Crystal & System & Functional & Remark & Result \\
\hline
freestanding (100)-oriented tetragonal HfO₂ (P42/nmc) thin film with a thickness of 8 cation layers & reference cell for hkl: 3.6 × 3.6 × 5.2 Å, adsorbate loading per face: 1 HCl per 37 Å² & PBEsol on r2SCAN+rVV10 geometries & not checked against measurements & γ_surf (mean of both faces, relative to the crystal and free HCl at 0 K) 0.51 J m⁻²; relative energy (references: bulk monoclinic P21/c and free HCl, 0 K) 281.0 meV per cation; polymorph energy of the bulk from which the slab was cut, measured from the monoclinic (P21/c) bulk 134.8 meV per cation \\
free-standing (111) slab of monoclinic (P21/c) ZrO₂ with 5 cation layers & H₂O uptake: 1 per 49 Å² per face & LDA on r2SCAN+rVV10 geometries & the same calculation in r2SCAN+rVV10 missed its lab check & γ_surf (mean of both faces, relative to the crystal and free H2O at 0 K) 0.88 J m⁻²; ΔE_ads per H₂O vs. the bare slab (exothermic if negative) -1.981 eV \\
substrate-free Hf₀.₅Zr₀.₅O₂ film with a thickness of 6 cation layers, cut parallel to the (001) plane of the polar Pca21 crystal & polar axis c, Hf and Zr in alternate planes, with 1 × (O replaced by N on the positive face and O replaced by F on the negative face) per 26 Å² cell & r2SCAN on r2SCAN+rVV10 geometries & not checked against measurements & γ_surf (mean of both faces, relative to the crystal and free HF and NH3 and H2O at 0 K) 2.29 J m⁻²; energy relative to the bulk monoclinic (P21/c) phase and free HF and NH3 and H2O at 0 K 686.4 meV per cation; polymorph energy of the bulk from which the slab was cut, measured from the monoclinic (P21/c) bulk 55.3 meV per cation; ΔE_vac (P+ surface minus P− surface) 0.43 eV \\
free-standing rock-salt (Fm-3m) MgO(100) slab with 5 cation layers & pristine surface & r2SCAN on r2SCAN+rVV10 geometries & not checked against measurements & γ_surf (mean of both faces) 1.10 J m⁻²; energy relative to the bulk rock salt (Fm-3m) phase 240.0 meV per cation; absolute difference in E_vac between the top and bottom surfaces 0.00 eV \\
a free-standing (01-12) film of 8 cation layers cut from α (corundum, R-3c) Al2O3 & indexed on a 4.8 × 4.8 × 13.0 Å cell, with 1 × (O added as a peroxide) on each face per 24 Å² cell & PBEsol on r2SCAN+rVV10 geometries & not checked against measurements & γ_surf (mean of both faces, relative to the crystal and free O2 at 0 K) 2.51 J m⁻²; ΔE vs. bulk α phase (R-3c) + free O₂ at 0 K 476.3 meV per cation; E_ads per O bound as peroxide (vs. bare film + O₂, negative if favorable) 1.028 eV; absolute difference in E_vac between the top and bottom surfaces 0.00 eV \\
a free-standing (010) film of 7 cation layers cut from brookite (Pbca) TiO2 & indexed on a 9.2 × 5.4 × 5.1 Å cell, bare & PBEsol on r2SCAN+rVV10 geometries & not checked against measurements & γ_surf (mean of both faces) 0.95 J m⁻²; absolute difference in E_vac between the top and bottom surfaces 0.01 eV \\
free-standing (110) film of 8 cation layers cut from zinc blende (F-43m) ZnO & orientation given in the axes of a 4.5 × 4.5 × 4.5 Å cell, both faces clean & HSE06 on r2SCAN+rVV10 geometries & not checked against measurements & γ_surf (mean of both faces) 1.02 J m⁻²; ΔE vs. bulk WZ (P63mc) 255.9 meV per cation; energy of the crystal that it was cut from relative to the bulk wurtzite (P63mc) phase 22.5 meV per cation; absolute difference in E_vac between the top and bottom surfaces 0.00 eV \\